Task: estimate the DFT-r2SCAN result for a neutral Mo-on-Ti antisite defect in MoTiN2 (space group Pmm2) (supercell of 32 atoms).
Answer: average displacement of first-nearest-neighbor atoms away from the defect site -0.001 Å and maximum change in position of a host atom 0.019 Å

Q: What does DFT-PBE give for a neutral O vacancy (next to 3 Rh and 1 Zn) in ordered Mg0.5Zn0.5Rh2O4 (space group F-43m) (supercell of 28 atoms)?
A: The average displacement of first-nearest-neighbor atoms away from the defect site is -0.178 Å and the maximum change in position of a host atom is 0.406 Å.

Q: What does DFT-PBEsol give for a neutral W vacancy in delta-WN (space group P-6m2) (36-atom cell)?
A: The average displacement of first-nearest-neighbor atoms away from the defect site is 0.043 Å and the maximum change in position of a host atom is 0.145 Å.

Task: estimate the r2SCAN+D3(BJ) result for a neutral Ta vacancy (next to 3 S and 3 Se) in Ta2Mo2SSe7 (space group P3m1) (36-atom cell).
Answer: average displacement of first-nearest-neighbor atoms away from the defect site 0.555 Å and maximum change in position of a host atom 1.634 Å

Task: estimate the DFT-PBEsol result for a neutral Sb-on-Al antisite defect (site 3 of 5) in Al5Ga2As5Sb2 (space group R3m) (supercell of 42 atoms).
Answer: average displacement of first-nearest-neighbor atoms away from the defect site 0.272 Å and maximum change in position of a host atom 0.308 Å

Q: What does DFT-PBE give for a neutral In-on-As antisite defect (next to 2 Ga and 2 In) in GaIn2AsSb2 (space group Pm) (supercell of 24 atoms)?
A: The average displacement of first-nearest-neighbor atoms away from the defect site is 0.101 Å and the maximum change in position of a host atom is 0.141 Å.

Q: What does DFT-PBE give for a neutral S vacancy in ordered SnS0.25Se0.25Te0.5 (space group P2/m) ((001) biaxial strain ε = -1.5% (indexed on the ordered crystal's axes), 32 atoms per cell)?
A: The average displacement of first-nearest-neighbor atoms away from the defect site is -0.057 Å and the maximum change in position of a host atom is 0.088 Å.

Task: estimate the DFT-PBEsol result for a neutral In vacancy in PtIn2 (space group Fm-3m) (24-atom cell).
Answer: average displacement of first-nearest-neighbor atoms away from the defect site 0.077 Å and maximum change in position of a host atom 0.111 Å

Q: What does DFT-r2SCAN give for a neutral Ge vacancy (next to 1 Ge and 3 Si) in SiGe (space group Ama2) (32-atom cell) (remark: doubtful: a label or description may not fit the structure that was computed)?
A: The average displacement of first-nearest-neighbor atoms away from the defect site is -0.599 Å and the maximum change in position of a host atom is 2.237 Å.

Q: What does DFT-PBE give for a neutral Fe vacancy (next to 8 Fe) in CoFe7 (space group Im-3m) (supercell of 32 atoms)?
A: The average displacement of first-nearest-neighbor atoms away from the defect site is -0.087 Å and the maximum change in position of a host atom is 0.087 Å.

Q: What does DFT-PBEsol give for a neutral S-on-Cu antisite defect in Cu2SrS2 (space group I4/mmm) (supercell of 45 atoms)?
A: The average displacement of first-nearest-neighbor atoms away from the defect site is 0.086 Å and the maximum change in position of a host atom is 0.513 Å.

Q: What does DFT-PBE give for a neutral Mo vacancy in MoTaN2 (space group P-3m1) (supercell of 36 atoms)?
A: The average displacement of first-nearest-neighbor atoms away from the defect site is 0.051 Å and the maximum change in position of a host atom is 0.165 Å.

Task: estimate the DFT-PBE result for a neutral As vacancy (site 2 of 2) in Cs3As5O9 (space group P31m) (supercell of 34 atoms).
Answer: average displacement of first-nearest-neighbor atoms away from the defect site -0.104 Å and maximum change in position of a host atom 1.163 Å

Q: What does DFT (LDA) give for a neutral N vacancy in MoN (space group P63/mmc) (supercell of 32 atoms)?
A: The average displacement of first-nearest-neighbor atoms away from the defect site is -0.002 Å and the maximum change in position of a host atom is 0.055 Å.

Q: What does DFT-PBEsol give for a neutral In-on-Sb antisite (site 5 of 6) in In2Al5AsSb6 (space group P1) (28-atom cell)?
A: The average displacement of first-nearest-neighbor atoms away from the defect site is -0.015 Å and the maximum change in position of a host atom is 0.179 Å.

Q: What does PBE+D3(BJ) give for a neutral Se vacancy (next to 3 Mo) in MoWSe4 (space group P-6m2) (24-atom cell)?
A: The average displacement of first-nearest-neighbor atoms away from the defect site is -0.046 Å and the maximum change in position of a host atom is 0.056 Å.